## VNi in No. 141
DFT (PBEsol) results
remark: without LO-TO splitting
highest zone-center phonon frequency: 278 cm⁻¹